DFT results

O/Rh(111) penetration TS, θ_O = 14.2 nm⁻² (8 atoms/cell), least-bound adatom between its lowest on-surface minimum and its lowest subsurface minimum at depth ≤ 2.15 Å, rest of the adlayer still adsorbed by rev-vdW-DF2 (remark: the saddle leads to a state with a displaced host atom) => height of O above the clean surface's top atoms -0.62 Å, distance from O to the nearest Rh 2.05 Å, distance from O to the nearest other O of the layer 2.64 Å, Bader charge of O -0.84 e
interstitial oxygen just below the platinum (111) surface, least strongly bound atom of the O adlayer (4.2 nm⁻², 2 per cell), lowest-energy site at a depth of 2.15 to 4.3 Å, other adatoms remaining on the surface by rev-vdW-DF2 => height of O above the clean surface's top atoms -3.78 Å, distance from O to the nearest Pt 2.01 Å, distance from O to the nearest other O of the layer 5.36 Å, Bader charge of O -0.72 e
interstitial O atom beneath the IrSi(011) surface with Si termination, axes b < a < c, O adlayer of 10.2 atoms/nm² (8 per cell), minimum-energy site at depth 2.15–4.3 Å for the most weakly bound atom, with the rest left on the surface by rev-vdW-DF2 (remark: the layer reconstructs the surface, and other reconstructions may be lower) => height of O above the clean surface's top atoms -4.55 Å, distance from O to the nearest Si 1.68 Å, distance from O to the nearest Ir 2.04 Å, distance from O to the nearest other O of the layer 5.24 Å, Bader charge of O -1.52 e
O in-diffusion saddle point for the Si termination of TaSi2(10-12), O overlayer of 9.8 nm⁻² (10/cell), least-bound adatom between its lowest-energy sites at depth ≤ 2.15 Å and at 2.15–4.3 Å, the rest remaining on the surface by rev-vdW-DF2 (remark: the saddle leads to a state with a displaced host atom) => height of O above the clean surface's top atoms -2.21 Å, distance from O to the nearest Si 1.74 Å, distance from O to the nearest Ta 2.01 Å, distance from O to the nearest other O of the layer 2.82 Å, Bader charge of O -1.39 e
the transition state for diffusion of O into the Co/Si-terminated CoSi2(110) surface, the most weakly bound atom of an adsorbed layer of 9.9 O atoms/nm² (8 per cell), with the others left on the surface, between its most stable site on the surface and that up to 2.15 Å deep by rev-vdW-DF2 (remark: the saddle leads to a state with a displaced host atom) => height of O above the clean surface's top atoms -0.55 Å, distance from O to the nearest Si 1.79 Å, distance from O to the nearest other O of the layer 2.28 Å, Bader charge of O -1.66 e
oxygen atom adsorbed on the Al/Ru termination of RuAl(110), weakest-bound O at 5.3 atoms/nm² (4/cell), most stable site, others still adsorbed by rev-vdW-DF2 => height of O above the clean surface's top atoms 1.24 Å, distance from O to the nearest Al 1.81 Å, distance from O to the nearest Ru 2.15 Å, distance from O to the nearest other O of the layer 3.06 Å, Bader charge of O -1.40 e
atomic O on the Si/Ti-terminated TiSi(210) surface, axes b < c < a, 1.0 O atoms/nm², most stable site by rev-vdW-DF2 => height of O above the clean surface's top atoms 0.64 Å, distance from O to the nearest Si 1.73 Å, distance from O to the nearest Ti 2.00 Å, Bader charge of O -1.41 e
atomic O on the Si-terminated MnP-type RhSi(011) surface, axes b < a < c, the most weakly bound atom of an adsorbed layer of 5.1 O atoms/nm² (4 per cell), with the others left on the surface, most stable site by rev-vdW-DF2 (remark: metastable, as a structure with a displaced host atom lies lower) => height of O above the clean surface's top atoms 0.67 Å, distance from O to the nearest Si 1.67 Å, distance from O to the nearest Rh 2.09 Å, distance from O to the nearest other O of the layer 2.65 Å, Bader charge of O -1.24 e